formula & symmetry & functional & result \\
\hline
K4(Se2)(SeH)2 & C2/m & r²SCAN+SOC & VB spin splitting 0.00 meV; linear spin-splitting coefficient for holes 0.00 eV Å; conduction band spin-splitting energy 0.00 meV; spin-splitting parameter α of the conduction band 0.00 eV Å \\
Ta2CuBa3O9 & C2/m & r²SCAN shifted to the HSE06 gap & n (λ = 589 nm, E at 30° to c) 2.02; refractive index along the b axis at 589 nm 2.03; principal refractive index at 589 nm (33° from a) 2.06 \\
VAlCe2O6 & P21/c & r²SCAN+U shifted to the HSE06 gap & E_onset (direct absorption, α = 1/μm) 2.80 eV; calculated absorption onset energy minus bandgap 0.13 eV; E_onset (direct absorption, α = 10/μm) 2.94 eV; α at 589 nm (direct transitions only) 0.00 per μm; maximum theoretical PV efficiency for a 0.5-micrometer-thick absorber (direct absorption only) 5.3 % \\
CoMo2 & I4/mcm & r2SCAN meta-GGA & Mo 4d orbital occupancy per atom 5.2; mean energy of the filled molybdenum 4d states measured from the Fermi level -2.61 eV; Co 3d orbital occupancy per atom 7.7; mean energy of the filled cobalt 3d states measured from the Fermi level -2.59 eV \\
RbKZn2BiAs & P3m1 & r²SCAN+rVV10 & Bi 6s orbital occupancy per atom 1.8; mean energy of the filled bismuth 6s states measured from the Fermi level -11.05 eV; Bi 6p orbital occupancy per atom 4.6; mean energy of the filled bismuth 6p states measured from the Fermi level -2.23 eV; As 4s orbital occupancy per atom 1.8; mean energy of the filled arsenic 4s states measured from the Fermi level -10.79 eV \\
K3CsH4 & I4/mmm & r²SCAN+rVV10 & distance to the convex hull 31 meV per atom; cohesive energy 1.89 eV/atom; crystal density 2.12 g/cm3 \\
NaCoC2O6 & R-3 & r²SCAN+U shifted to the HSE06 gap & index of refraction at 589 nm for light polarized perpendicular to the c-axis 2.09; index of refraction along c at a wavelength of 589 nm 1.70 \\
K2PbHgO4 & P2/m & r²SCAN shifted to the HSE06 gap & n (λ = 589 nm, E nearly ⊥ ab) 2.12; refractive index along the b axis at 589 nm 2.30; principal refractive index at 589 nm (4° from a) 2.32 \\
La8Mg2In & C2/m & r2SCAN meta-GGA & unscreened plasma frequency 2.27 eV; root-mean-square Fermi velocity 2.53 ×10⁵ m/s; figure of merit ρ_0λ 26.0 ×10⁻¹⁶ Ω m²; smallest principal plasma frequency 1.98 eV; largest principal value of ω_p 2.50 eV; ρ_0λ along the best axis 21.9 ×10⁻¹⁶ Ω m² \\
Ca2FePt4Ge3 & P-4m2 & r2SCAN meta-GGA & ⟨V_Bader⟩(Ca) 13.3 Å3; ⟨V_Bader⟩(Fe) 12.6 Å3; ⟨V_Bader⟩(Pt) 24.0 Å3; ⟨V_Bader⟩(Ge) 16.1 Å3 \\
Rh6In2C & P4/mmm & r2SCAN meta-GGA & imaginary part of the dielectric constant due to interband transitions at 3 eV 13; imaginary part of the dielectric constant due to interband transitions at 5 eV 7.1 \\
Hf2NpBa3O9 & P-3m1 & r²SCAN shifted to the HSE06 gap & n_∞ 1.98; electronic dielectric constant 3.91; index of refraction at 589 nm 2.01; Δn (long-wavelength limit) 0.003; birefringence at 589 nm 0.004; Abbe value 41 \\
Sn4GaCu3Sr2 & P-4m2 & r2SCAN meta-GGA & real dielectric function ε_1(633 nm) 1.9; dielectric loss factor ε″ at 633 nm wavelength 17 \\
SnInAu6 & P4/mmm & r2SCAN meta-GGA & resistivity × MFP, worst axis 14.2 ×10⁻¹⁶ Ω m² \\
Ce2N2S & P-3m1 & r2SCAN meta-GGA & m_h (∥ ab) 0.96 mₑ \\
CuNi3Mg2 & R-3m & r2SCAN meta-GGA & imaginary part of the dielectric constant due to interband transitions at 3 eV 10; imaginary part of the dielectric constant due to interband transitions at 5 eV 5.1 \\